First-principles data

DFT-r2SCAN run on MgIrO4 [Pnc2] finished: elastic constant (C44) = 151 GPa, elastic constant (C55) = 74.7 GPa, elastic constant (C66) = 93.5 GPa
DFT-r2SCAN run on NiCoS4 [P21/c] finished: elastic constant (C46) = -0.3 GPa
DFT-r2SCAN run on Fe2Ni3 [R-3m] finished: elastic constant (C11) = 328 GPa, elastic constant (C12) = 134 GPa, elastic constant (C13) = 112 GPa, elastic constant (C33) = 387 GPa, elastic constant (C44) = 57.7 GPa, elastic constant (C14) = -37.8 GPa
DFT-r2SCAN run on monoclinic MgCu2Ga4 [#12] (remark: elastically unstable) finished: elastic constant (C46) = -18.8 GPa
DFT-r2SCAN run on orthorhombic NiAlS2 [#24] finished: elastic constant (C44) = 30.9 GPa, elastic constant (C55) = 55.2 GPa, elastic constant (C66) = 52.6 GPa
r²SCAN+U run on monoclinic MgCo3MnO8 [#5] finished: elastic constant (C46) = 4.0 GPa
r²SCAN+rVV10 run on orthorhombic C4H4CuN3O3 [#62] finished: elastic constant (C44) = 4.0 GPa, elastic constant (C55) = 10.6 GPa, elastic constant (C66) = 10.5 GPa
DFT-r2SCAN run on BaPO3F [P21/c] finished: elastic constant (C44) = 30.1 GPa, elastic constant (C55) = 31.2 GPa, elastic constant (C66) = 28.2 GPa, elastic constant (C15) = -6.4 GPa, elastic constant (C25) = 7.3 GPa, elastic constant (C35) = -0.3 GPa
DFT-r2SCAN run on monoclinic Nb2Co4Zn3 [#12] finished: elastic constant (C11) = 304 GPa, elastic constant (C12) = 109 GPa, elastic constant (C13) = 81.2 GPa, elastic constant (C22) = 309 GPa, elastic constant (C23) = 76.7 GPa, elastic constant (C33) = 335 GPa
r²SCAN+rVV10 run on tetragonal ordered Mg0.25Cd0.75Te [#121] finished: elastic constant (C11) = 52.0 GPa, elastic constant (C12) = 36.3 GPa, elastic constant (C13) = 36.2 GPa, elastic constant (C33) = 52.0 GPa, elastic constant (C44) = 19.1 GPa, elastic constant (C66) = 19.1 GPa
DFT-r2SCAN run on calcium dihydroxide-II finished: elastic constant (C11) = 93.0 GPa, elastic constant (C12) = 35.0 GPa, elastic constant (C13) = 31.7 GPa, elastic constant (C22) = 127 GPa, elastic constant (C23) = 31.3 GPa, elastic constant (C33) = 114 GPa
DFT-r2SCAN run on hexagonal Zr4SnN3 [#194] finished: elastic constant (C11) = 330 GPa, elastic constant (C12) = 118 GPa, elastic constant (C13) = 124 GPa, elastic constant (C33) = 312 GPa, elastic constant (C44) = 117 GPa